TiAlAs (space group Fdd2, no. 43), (010) facet, slab thickness = 4.4 Å by r²SCAN+rVV10 → near-Fermi-level density of states (DOS, window half-width ≈ 0.2 eV) 0.670 states/eV per atom
WMo$_3$S$_8$ (space group Pmm2, no. 25), neutral missing molybdenum atom (site 2 of 3), cell size N$_{atoms}$ = 24 by PBE+D3(BJ) → mean radial shift ⟨Δr⟩ of the defect's first neighbours (negative if inward) -0.006 Å, largest host-atom relaxation distance 0.050 Å
MgCdSi$_2$As$_4$ (space group I-4, no. 82) by r²SCAN → unit-cell parameter a 5.913 Å, unit cell dimension c 10.82 Å
VWSi$_4$ (space group Cmmm, no. 65), (010) facet, slab thickness = 15.6 Å by GGA-PBE (remark: doubtful: it includes the strain energy of another functional's geometry) → specific surface energy 2.36 J/m²